Within r2SCAN+SOC, Ta<sub>3</sub>Nb<sub>4</sub>(110) surface (I4/mmm) (t<sub>film</sub> = 9.3 Å) is found to have an electronic DOS in a window of about ±0.2 eV centered on the Fermi energy of 1.329 states/eV per atom. A thin (100)-oriented layer of LuZnSn<sub>2</sub> (thickness ~8 Å, Sc replacing the outermost Lu atoms) was studied in DFT (PBEsol), where its electronic DOS in a window of about ±0.2 eV centered on the Fermi energy equals 0.666 states/eV per atom. Mn<sub>2</sub>Ag<sub>2</sub>AlS<sub>6</sub>(010) surface (C2/m) (t<sub>film</sub> = 15.2 Å) was studied in DFT (r2SCAN), where its electronic DOS in a window of about ±0.2 eV centered on the Fermi energy equals 0.220 states/eV per atom, its near-E<sub>F</sub> spin polarization equals 58.39 % and its max. atomic spin moment m<sub>s</sub> equals 3.569 μ_B. The (11-20) surface of CaYSeS (R3m) (7.9 Å film) was studied in DFT (PBEsol), where its electronic DOS in a window of about ±0.2 eV centered on the Fermi energy equals 0.491 states/eV per atom. ScVB<sub>4</sub>(11-20) surface (P6/mmm) (t<sub>film</sub> = 6.0 Å) was studied in DFT (r2SCAN), where its electronic DOS in a window of about ±0.2 eV centered on the Fermi energy equals 0.419 states/eV per atom. Nb<sub>6</sub>Mo(100) surface (C2/m) (t<sub>film</sub> = 15.3 Å) was studied in DFT-LDA, where its electronic DOS in a window of about ±0.2 eV centered on the Fermi energy equals 1.148 states/eV per atom. Within rev-vdW-DF2, SrAuP (I41md) is found to have an electronic DOS in a window of about ±0.2 eV centered on the Fermi energy of 0.265 states/eV per atom. Pd<sub>4</sub>Si(100) surface (P4/nbm) (t<sub>film</sub> = 11.0 Å) was studied in optB86b-vdW, where its electronic DOS in a window of about ±0.2 eV centered on the Fermi energy equals 0.427 states/eV per atom. Within N12, NiFe<sub>2</sub>Se<sub>4</sub>(001) surface (C2/m) (t<sub>film</sub> = 15.6 Å) is found to have an electronic DOS in a window of about ±0.2 eV centered on the Fermi energy of 0.848 states/eV per atom, a near-E<sub>F</sub> spin polarization of -5.39 % and a max. atomic spin moment m<sub>s</sub> of 1.845 μ_B. ZrTa<sub>5</sub>Ru<sub>6</sub>(001) surface (P2/m) (t<sub>film</sub> = 13.6 Å) was studied in DFT (r2SCAN), where its electronic DOS in a window of about ±0.2 eV centered on the Fermi energy equals 0.634 states/eV per atom. Within DFT (PBEsol), Ta3TiVC5 (I4mm) is found to have an electronic DOS in a window of about ±0.2 eV centered on the Fermi energy of 0.392 states/eV per atom, a modulus of rigidity (Hill average) of 226.2 GPa, an isotropic Young's modulus in the Voigt–Reuss–Hill (VRH) scheme of 549.8 GPa, a stiffness matrix element C11 of 617.5 GPa, a stiffness matrix element C12 of 227.4 GPa and a stiffness matrix element C13 of 123.9 GPa. Within DFT (r2SCAN), Ru<sub>2</sub>Co<sub>3</sub>Ni<sub>2</sub>(11-20) surface (R3m) (t<sub>film</sub> = 6.4 Å) is found to have an electronic DOS in a window of about ±0.2 eV centered on the Fermi energy of 1.059 states/eV per atom, a near-E<sub>F</sub> spin polarization of -37.15 % and a max. atomic spin moment m<sub>s</sub> of 2.127 μ_B. Within DFT (r2SCAN), Ag<sub>7</sub>Cu(110) surface (P4/mmm) (t<sub>film</sub> = 6.1 Å) (remark: doubtful) is found to have an electronic DOS in a window of about ±0.2 eV centered on the Fermi energy of 0.335 states/eV per atom. Within SOGGA, a thin (110)-oriented layer of CaLaPdAu (thickness ~10 Å, Ni replacing the outermost Au atoms) is found to have an electronic DOS in a window of about ±0.2 eV centered on the Fermi energy of 0.743 states/eV per atom. Sc<sub>5</sub>ZrAu<sub>4</sub> (P4/mmm) was studied in hybrid DFT (HSE06), where its electronic DOS in a window of about ±0.2 eV centered on the Fermi energy equals 0.595 states/eV per atom. Within GAM, a thin (010)-oriented layer of Y<sub>2</sub>CuTe (thickness ≈ 11 Å, indices referred to the ordered cell) is found to have an electronic DOS in a window of about ±0.2 eV centered on the Fermi energy of 1.008 states/eV per atom. Within vdW-DF2, Ti<sub>3</sub>Te<sub>2</sub> (I4/mmm) is found to have an electronic DOS in a window of about ±0.2 eV centered on the Fermi energy of 1.061 states/eV per atom. V<sub>5</sub>Ir<sub>4</sub>Pt(101) surface (P4/mmm) (t<sub>film</sub> = 10.7 Å) was studied in DFT (PBEsol), where its electronic DOS in a window of about ±0.2 eV centered on the Fermi energy equals 1.046 states/eV per atom. Zr<sub>2</sub>AuAl<sub>2</sub>(100) surface (P4/mbm) (t<sub>film</sub> = 19.7 Å) was studied in DFT (r2SCAN), where its electronic DOS in a window of about ±0.2 eV centered on the Fermi energy equals 0.423 states/eV per atom. Within DFT (r2SCAN), Mn<sub>3</sub>N (P-6m2) is found to have an electronic DOS in a window of about ±0.2 eV centered on the Fermi energy of 0.658 states/eV per atom and a Fermi velocity averaged over the Fermi surface of 3.415 10⁵ m/s. Within DFT (PBEsol), the (110) surface of CaRhN (P4/mmm) (10.1 Å film) is found to have an electronic DOS in a window of about ±0.2 eV centered on the Fermi energy of 0.408 states/eV per atom. Ni<sub>3</sub>Ga<sub>2</sub>Al(110) surface (P4/mmm) (t<sub>film</sub> = 4.0 Å) was studied in HSE12 (remark: doubtful), where its electronic DOS in a window of about ±0.2 eV centered on the Fermi energy equals 0.348 states/eV per atom. Ca<sub>6</sub>PdBi<sub>2</sub>(10-10) surface (P-62m) (t<sub>film</sub> = 21.7 Å) was studied in optB88-vdW, where its electronic DOS in a window of about ±0.2 eV centered on the Fermi energy equals 0.633 states/eV per atom. Within r2SCAN+SOC, HfTaB<sub>4</sub>(11-20) surface (P6/mmm) (t<sub>film</sub> = 9.3 Å) is found to have an electronic DOS in a window of about ±0.2 eV centered on the Fermi energy of 0.146 states/eV per atom. Sc<sub>4</sub>Ru<sub>2</sub>PdGa (R-3m) was studied in DFT (PBEsol), where its electronic DOS in a window of about ±0.2 eV centered on the Fermi energy equals 0.461 states/eV per atom, its modulus of rigidity (Hill average) equals 47.81 GPa, its isotropic Young's modulus in the Voigt–Reuss–Hill (VRH) scheme equals 128.1 GPa, its stiffness matrix element C11 equals 201.6 GPa, its stiffness matrix element C12 equals 105.8 GPa and its stiffness matrix element C13 equals 93.71 GPa. Within hybrid DFT (HSE06), a thin (010)-oriented layer of NiCu<sub>2</sub>Al<sub>2</sub> (thickness ≈ 7 Å, indexed as {001} in the underlying tetragonal cell, Ga substituted for the outermost Al) is found to have an electronic DOS in a window of about ±0.2 eV centered on the Fermi energy of 0.266 states/eV per atom. Within DFT (PBEsol), the (11-20) surface of CoNi3Cu2 (P3m1) (7.4 Å film) is found to have an electronic DOS in a window of about ±0.2 eV centered on the Fermi energy of 1.087 states/eV per atom, a near-E<sub>F</sub> spin polarization of -64.32 % and a max. atomic spin moment m<sub>s</sub> of 1.940 μ_B. WMoSi<sub>2</sub>(110) surface (P4mm) (t<sub>film</sub> = 8.9 Å) was studied in DFT (PBEsol), where its electronic DOS in a window of about ±0.2 eV centered on the Fermi energy equals 0.478 states/eV per atom. indium(I) selenide (P6<sub>3</sub>/mmc) was studied in r2SCAN+SOC, where its electronic DOS in a window of about ±0.2 eV centered on the Fermi energy equals 0.301 states/eV per atom. A thin (110)-oriented layer of VFeGa (thickness ~10 Å, In replacing the outermost Ga atoms) was studied in DFT (PBEsol), where its electronic DOS in a window of about ±0.2 eV centered on the Fermi energy equals 0.858 states/eV per atom, its near-E<sub>F</sub> spin polarization equals -0.48 % and its max. atomic spin moment m<sub>s</sub> equals 0.491 μ_B. Within DFT (PBEsol), Au<sub>3</sub>Cu<sub>2</sub> (I4/mmm) is found to have an electronic DOS in a window of about ±0.2 eV centered on the Fermi energy of 0.313 states/eV per atom. Y<sub>2</sub>PdAuAl<sub>4</sub>(010) surface (Amm2) (t<sub>film</sub> = 8.7 Å) was studied in hybrid DFT (HSE06), where its electronic DOS in a window of about ±0.2 eV centered on the Fermi energy equals 0.386 states/eV per atom.